compound & case & theory & remark & result \\
\hline
amorphous WO3 & reaction W-O + HCl → W-Cl + H-O of one molecule with one W-O bond, at one 1.7 Å bond picked for a low transition state, with the attacked W bonded to 5 O, and the leaving O to 1 W & PBE0-D3(BJ) on r2SCAN+rVV10 geometries & barely checked against measurements; a learned potential made the glass; other bonds change too; its cells are open ones, with large voids; probably about 0.2 eV too low, to judge by coupled cluster on molecules; the search is unsure in glasses with a metal; the attacked bond doesn't fully break & transition-state energy (relative to the free gas and the empty glass) 0.01 eV; activation barrier (from the molecule's lowest state beside the bond) 0.38 eV \\
a-Si:H with C_H = 10 at.% (simulation cell: H$_{12}$Si$_{108}$) & reaction Si-H + HCl → Si-Cl + H2 of one molecule with one Si-H bond, at a 1.5 Å bond chosen as representative, where the Si under attack has one H neighbor at 1.50 Å and three Si at 2.38, 2.39 and 2.41 Å, and the leaving H is bound to 1 Si & rev-vdW-DF2 on r2SCAN+rVV10 geometries & barely checked against measurements; a learned potential made the glass; some cells of the glass have a lower form; probably about 0.2 eV too low, to judge by coupled cluster on molecules & transition-state energy (relative to the free gas and the empty glass) 1.03 eV \\
Zn$_{2}$SiO$_{4}$ with an amorphous structure & reaction Si-O + NH3 → Si-NH2 + H-O of one molecule with one Si-O bond, single typical site, bond length 1.64 Å, target Si coordination: 4 O, leaving O coordination: 1 Si and 2 Zn, angles to the bond at O: 121°, 125° & r2SCAN+rVV10 & barely checked against measurements; a learned potential made the glass; other bonds change too; probably about 0.2 eV too low, to judge by coupled cluster on molecules; the search is unsure in glasses with a metal; the highest of 2 saddles; a higher saddle may lie on the way & transition-state energy (relative to the free gas and the empty glass) 2.18 eV \\
amorphous TeO2 & reaction Te-O + NH3 → Te-NH2 + H-O of one molecule with one Te-O bond, at one 2.03 Å bond picked as typical, with the attacked Te bonded to 4 O, and the leaving O to 2 Te at an angle of 123° to the bond & r2SCAN on r2SCAN+rVV10 geometries & barely checked against measurements; a learned potential made the glass; probably about 0.2 eV too low, to judge by coupled cluster on molecules; the attacked bond doesn't fully break & transition-state energy (relative to the free gas and the empty glass) 2.49 eV \\
hydrogenated amorphous SiCN with 21 atomic percent hydrogen (simulated as Si$_{46}$N$_{32}$C$_{26}$H$_{28}$) & reaction Si-H + HBr → Si-Br + H2 of one molecule with one Si-H bond, at one 1.49 Å bond picked for a low transition state, with the attacked Si bonded to H at 1.49, N at 1.81, C at 1.94 and C at 2.13 Å, and the leaving H to 1 Si & rev-vdW-DF2 on r2SCAN+rVV10 geometries & barely checked against measurements; the glass is a bond-switching model; this glass's gap and easiest reactions may be those of defects; probably about 0.2 eV too low, to judge by coupled cluster on molecules; the highest of 2 saddles & transition-state energy (relative to the free gas and the empty glass) -0.10 eV; activation barrier (from the molecule's lowest state beside the bond) 0.44 eV \\
borophosphosilicate glass with three B and two P to 14 Si (modelled as Si28B6P4O75) & reaction Si-O + HBr → Si-Br + H-O of one molecule with one Si-O bond, at one 1.62 Å bond picked for a low transition state, with the attacked Si bonded to 4 O, and the leaving O to 1 B and 1 Si at an angle of 123° to the bond & r2SCAN on r2SCAN+rVV10 geometries & barely checked against measurements; the glass is a bond-switching model; probably about 0.2 eV too low, to judge by coupled cluster on molecules; a higher saddle may lie on the way & transition-state energy (relative to the free gas and the empty glass) 1.06 eV; activation barrier (from the molecule's lowest state beside the bond) 1.05 eV \\
α-cristobalite SiO$_{2}$(101) slab terminated by 4.9 single Si–OH groups per nm² of surface & etch step (*O)SiF(CH3)2 + HF(g) + NH3(g) → *OH + NH3(g) + SiF2(CH3)2(g) (HF breaking the last Si-O back bond, with NH3 as the proton's relay), simulation box with 1.63 nm² in-plane area & r2SCAN+rVV10 & this method missed its lab check on barriers; a barrierless path may exist; a higher saddle may lie on the way & transition-state energy (relative to the separated reactants) -0.89 eV; reverse barrier (from the adsorbed products) 0.35 eV \\
MgSiO$_{3}$ with an amorphous structure & reaction Mg-O + NH3 → Mg-NH2 + H-O of one molecule with one Mg-O bond, at one typical 1.96 Å bond of the attacked MgO4 unit, leaving-group O attached to 1 Si and 3 Mg, its other bonds at 90°, 95° and 156° to this one & PBE0-D3(BJ) on r2SCAN+rVV10 geometries & barely checked against measurements; a learned potential made the glass; other bonds change too; probably about 0.2 eV too low, to judge by coupled cluster on molecules; the search is unsure in glasses with a metal; the attacked bond doesn't fully break & transition-state energy (relative to the free gas and the empty glass) 2.07 eV; activation barrier (from the molecule's lowest state beside the bond) 1.43 eV \\